## SiF3 on MnP-type RhSi(011) (axes b < a < c), Si termination, precovered with 15.2 Si per nm², 1.58 nm² cell
optB88-vdW//rev-vdW-DF2 results
remark: the same calculation in rev-vdW-DF2 missed its lab check on clean surfaces
formation energy relative to HF(g), SiH4(g) and H2(g): -4.70 eV
change in E_ads with respect to the pristine surface (positive = less strongly bound): 0.28 eV

## InGaZnO4 (R3m) doped with fluorine to 4.9×10²⁰ atoms/cm³ (1% of the oxygen sites), crystal with Ga and Zn in separate layers, periodic array of neutral dopants, site beside 1 Ga and 3 Zn, at the undoped r2SCAN lattice, site symmetry 3m, no spin-orbit coupling
DFT-r2SCAN results
remark: not checked against measurements; another form is close in energy, and other methods may prefer it
electron–dopant scattering potential (rms matrix element × cell volume) for states 0.50 Å⁻¹ apart and 0.80 eV from the band edge: 49 eV Å³

## 4H-SiC (P63mc) with O on 1.56% of the Si sites (7.6×10²⁰ cm⁻³), periodic array of neutral dopants, site beside 4 C (hexagonal), at the undoped r2SCAN lattice, site symmetry m, no spin-orbit coupling
LAK on r2SCAN geometries results
remark: not checked against measurements; another form is close in energy, and other methods may prefer it
electron–dopant scattering potential (rms matrix element × cell volume) for states 1.18 Å⁻¹ apart and 0.00 eV from the band edge: 39 eV Å³

## aluminium oxide (Al2O3), Al PKA, corundum structure, bonded to 6 O, 190-atom cell at 0 K, kicked about 3° off [000-1], 61° from pointing at a bonded neighbour, on a line that passes 0.2 Å from the Al atom 3.8 Å ahead, one trajectory after a recoil of 61.6 eV
r2SCAN molecular dynamics results
remark: there may be one vacancy fewer
residual Al vacancy count: 3
residual O vacancy count: 0.00

## the reaction Ti(CH3)2Cp2* → Ti(CH3)2(Cp)* + (Cp)* on Si-terminated C54-TiSi2(111) precovered with 7.7 CH3 per nm², 1.82 nm² cell
optB88-vdW//rev-vdW-DF2 results
remark: the same calculation in rev-vdW-DF2 missed its lab check on clean surfaces' barriers; the surface itself rearranges; only an estimate, as no saddle converged; it binds differently on the clean surface
E_TS(covered) − E_TS(clean), both relative to the gas phase: 1.74 eV

## Ru (space group P63/mmc), Cl-O pair (Cl off-centre on a vacant Ru site and interstitial O), 96-site supercell, 4.22 Å apart, sharing 1 host neighbour, Cl beside 4 Ru, O beside 4 Ru
PBEsol on rescaled r2SCAN geometries results
remark: not checked against measurements; may include binding to the vacancy beside Cl; the interaction reaches far, so further shells and periodic images may matter
binding energy E_b (positive values indicate an attractive interaction): 0.317 eV

## SiO2 on 4H-SiC(0001) and (000-1), added Cl atom (bonded to 1 C at 1.77 Å; 0.8 Å into the amorphous SiO2 from the interface at the C face (000-1) of 4H-SiC) at a C dangling bond (backed by three Si) with added Cl (charge 0; 0.1 Å into the 4H-SiC from the interface at the C face (000-1) of 4H-SiC) in a stack
DFT-HSE06 results
remark: one small model of the interface
q_Cl (IAO, ground state): 0.03 e

## amorphous In-Ga oxide (In:Ga = 2:1), In atom (bonded to 6 O; 2.99 Å from the defect) at interstitial H (charge -1; as a hydroxyl; nearest metals Ga at 2.5 Å, In at 2.7 Å, In at 2.8 Å, In at 3.0 Å and In at 3.1 Å)
DFT-r2SCAN results
remark: such values missed their lab check, which had only other elements; a learned potential made the glass; it may ionize in a larger cell; metals trap two of the electrons, and in HSE06 such forms are almost never as stable as charge +1; includes a lasting rearrangement of the glass
¹¹⁵In quadrupolar coupling constant C_Q: 318 MHz
asymmetry η_Q of the quadrupole coupling tensor: 0.17

## w-aluminium nitride, Ca on the Al site next to Si on the Al site, charge +1, spin 1/2, about C1 symmetry, nucleus: N with 4 Al at 1.86 to 1.91 Å, 2.79 Å from the atom with the most spin
r2SCAN on HSE06 geometries results
remark: in a test radical the isotropic part was over 25% off the all-electron value
isotropic hyperfine parameter A_iso of ¹⁴N: 4.87 MHz
axial part b of the ¹⁴N hyperfine interaction (A∥ = a_iso + 2b): 3.87 MHz

## non-crystalline SiO2 with free OH at an areal density of 1.4 nm⁻², etch step (*O)Si(OH)3 + H2O(g) + H2O(g) → *OH + H2O(g) + Si(OH)4(g) (H2O breaking the last Si-O back bond, with a second H2O as the proton's relay; once the site has reacted with 2 H2O), at the Si that starts bonded to O at 1.62, O at 1.62, O at 1.63 and O at 1.64 Å, whose 1.64 Å bond breaks, 1.45 nm² cell
r2SCAN+rVV10 results
remark: one patch of a glass that a learned potential made; one site of one small amorphous model; the surface is metastable, as it has a lower form
product O-H bond length (new bond): 0.96 Å

## magnesium monoxide (MgO) (space group #225), Mn interstitial migration, path: the lowest for long-range travel, charge +2
DFT-r2SCAN results
remark: a rival form or path lies close; the supercell may bias an open shell's anisotropy; not checked against measurements
rate of change of the diffusion barrier with equibiaxial tensile strain in the (001) plane, lowest value over orientations: -301 meV/%
highest slope of migration energy vs. tensile biaxial strain in the (001) plane among hop orientations: 145 meV/%
(∂E_m/∂ε)_min over orientations, uniaxial stress along [110], tension positive: -155 meV/%
upper limit over orientations of the slope of hopping barrier versus tensile strain, uniaxial loading along [110]: 69 meV/%

## Ge(100)-(2×1):Cl with one Cl on each dimer atom, etch step (*Ge)GeCl3 + Br(g) → *Ge• + GeBrCl3(g) (Br• breaking the last Ge-Ge back bond; once the site has reacted with 2 Cl2), 1.28 nm² cell
HSE06-D3(BJ)//r2SCAN+rVV10 results
remark: this method missed its lab check on barriers; includes the strain of a crowded layer; semilocal DFT tends to lower or remove radicals' barriers; without the halogen atom's spin-orbit coupling
TS energy relative to separated reactants: 0.29 eV

## MoOCl4* dissociation to MoCl4* + O* on Cl/Mo(321) with 7.2 Cl atoms/nm², 1.11 nm² cell
RPBE//rev-vdW-DF2 results
remark: an adsorbed state may be short-lived; it may split as it lands; the layer rearranges into a higher form than its reference, and a lower one may exist; further bonds break past the saddle; the reactant is unbound in this method, so this means little
forward barrier E_a,fwd, referenced to the adsorbed reactant: 0.39 eV

## rutile tin(IV) oxide (space group #136), diffusion of Sn-site Nb via Sn vacancies, path: the lowest for long-range travel along one line, charge -3
DFT-PBEsol results
remark: not checked against measurements
migration barrier E_m: 3.52 eV
activation volume for migration (positive when the barrier increases with pressure): -0.2 Å3
strain derivative of the migration barrier for biaxial strain in the (001) plane (tensile positive): -25 meV/%
(∂E_m/∂ε)_min over orientations, uniaxial stress along [100], tension positive: -104 meV/%
upper limit over orientations of the slope of hopping barrier versus tensile strain, uniaxial loading along [100]: 94 meV/%

## amorphous In-Ga-Zn oxide (In:Ga:Zn = 3:1:2), O atom (bonded to 4 In; 2.55 Å from the defect) at an O vacancy (charge +2; the missing O was bonded to 2 In, 1 Ga and 1 Zn; nearest metals In at 1.9 Å, Ga at 2.0 Å, In at 2.6 Å, In at 2.9 Å and Zn at 3.2 Å)
HSE06 on r2SCAN geometries results
remark: such values missed their lab check; a learned potential made the glass; includes a lasting rearrangement of the glass; the sign means little, as η is near 1
oxygen-17 quadrupolar coupling C_Q: -2.78 MHz

## gaseous Mo(O)Et, name: ethyloxomolybdenum
binary-encounter-Bethe (BEB) theory on G0W0 levels//ωB97X-D3(BJ) results
remark: not checked against measurements
electron-impact ionisation rate coefficient for Maxwellian electrons at kT = 2 eV: 7.7e-16 m³/s
electron-impact ionisation rate coefficient for Maxwellian electrons at kT = 3 eV: 4.6e-15 m³/s
electron-impact ionisation rate coefficient for Maxwellian electrons at kT = 5 eV: 2.4e-14 m³/s
electron-impact ionisation rate coefficient for Maxwellian electrons at kT = 10 eV: 1e-13 m³/s

## the reaction AlH3(N(CH3)3)* → AlH3* + N(CH3)3* on Al-terminated Al3Ti(110) precovered with 17.9 Ti per nm², 1.4 nm² cell
rev-vdW-DF2 results
remark: the surface itself rearranges; the program warned about an electronic state; further bonds break past the saddle
aluminum-nitrogen distance in the activated complex (bond being broken): 3.67 Å
TS imaginary mode frequency with a frozen slab (absolute value): 46 cm^-1
net charge on the adsorbate at the saddle point (Bader partitioning): -1.70 e
ΔZPE‡ (forward): -0.09 eV

## hexagonal boron nitride, Be on the B site, at the measured lattice, charge -1, atom: N with 2 B at 1.40 Å and 1 Be at 1.55 Å, 1.5 Å from the defect
r2SCAN ΔSCF results
remark: such values missed their lab check
N 1s core-level shift relative to the perfect crystal: -2.51 eV
initial-state N 1s binding-energy shift with respect to the pristine crystal: -2.52 eV
final-state relaxation contribution to the N 1s BE shift from the perfect-lattice value: 0.01 eV

## free-standing monolayer 1H-MoS2 at 2% biaxial tension with two S vacancies, one in each face and as close as possible, plus one adsorbed In atom
RPBE on r2SCAN+rVV10 geometries results
remark: the same calculation in r2SCAN+rVV10 missed its lab check
binding strength at the deepest site, measured from the isolated atom (positive if bound): 1.88 eV
E_TS (through-sheet penetration, free atom = 0): 1.39 eV
most favourable site energy, adatom on the perfect sheet taken as zero: -0.90 eV
transition-state energy for passing through the sheet, relative to an adatom on the pristine sheet: 2.36 eV

## CNH(ads) → CN(ads) + H(ads) on Al/Cu-terminated η2-CuAl(001) in the b < c < a axis setting
optB88-vdW//rev-vdW-DF2 results
remark: the same calculation in rev-vdW-DF2 missed its lab check
forward barrier E_a,fwd, referenced to the adsorbed reactant: 0.81 eV

## bare (111)-oriented iridium surface, ordered monolayer of the sulfonic acid C6H6O3S (R-SO3H → RSO3* + ½ H2, R = phenyl), 5.24 molecules per nm², 2 per cell
r2SCAN+rVV10 on rev-vdW-DF2 geometries results
remark: not checked against measurements; a thicker slab probably binds a little more strongly
reaction energy per molecule relative to the uncoated surface and gas-phase molecules (negative = favorable): -1.58 eV

## a 4-atom Al cluster on bare RuO2(110), lowest form found, unreacted with the surface
r2SCAN+rVV10 results
remark: this method missed its lab check; a larger cell may hold a lower, longer shape; rests on an intact structure that is metastable against reacting with the surface; the slab's magnetism may be an artefact
−E_form per atom of the adsorbed cluster, relative to isolated adatoms (positive = stable): -0.03 eV
dissociation energy for loss of one atom as an isolated adatom: 0.02 eV
energy per atom relative to the bulk metal: -1.18 eV
E_b = (E_slab + n E_atom − E_cluster/slab)/n: 4.92 eV
dissociation energy into adsorbed 2-atom and 2-atom clusters: -1.39 eV

## gas-phase dissociative electron attachment e⁻ + SbCl2(OtBu) → SbCl2 + OtBu⁻
CCSD(T)//ωB97X-D3(BJ) results
remark: not checked against measurements
minimum energy thermochemically required for the reaction at 0 K: 1.37 eV

## OH-terminated m-ZrO2(-111) (4.5 bridging OH nm⁻²), surface Zr atom (bonded to 6 O, and to Cl of the adsorbate; 1.7 Å below the adsorbate-free surface's top heavy atom; one of 2 alike) beside intact adsorbed Si(nPr)Cl3, coverage 0.75 per nm²
r2SCAN ΔSCF on r2SCAN+rVV10 geometries results
remark: its lab check passed, but had no case like this; partly dissociated, with a bond stretched by over 18%; at best metastable, as a reacted form is lower; a bond of the surface opens; less sure for a transition metal in a compound
Zr 3d5/2 binding energy shift relative to the substrate peak: 0.21 eV
Zr 3d5/2 initial-state shift vs. the substrate line: 0.20 eV
Zr 3d5/2 final-state shift vs. the substrate line: 0.01 eV